Simulation summary

A surface Si atom (bonded to 3 N, and to N of the adsorbate; 0.2 Å below the adsorbate-free surface's top heavy atom; one of 2 alike) beside intact adsorbed Ta(NtBu)(NEt2)3 on pristine β-Si3N4(0001) (surface concentration Γ = 0.67 nm⁻²) was studied in r2SCAN on r2SCAN+rVV10 geometries (remark: the surface is metastable, as it has a lower form), where its ground-state q_Bader(Si) equals 3.03 e and its final-state partial charge on Si from Bader analysis, including the charge of the core hole equals 2.88 e.
A surface Si atom (bonded to 3 C, and to N of the adsorbate; level with the adsorbate-free surface's top heavy atom) beside intact adsorbed SiMe3(NMe2) on clean 4H-SiC(11-20) surface (surface concentration Γ = 0.93 nm⁻²) was studied in r2SCAN on r2SCAN+rVV10 geometries (remark: at best metastable, as a reacted form is lower), where its ground-state q_Bader(Si) equals 2.77 e and its final-state partial charge on Si from Bader analysis, including the charge of the core hole equals 1.89 e.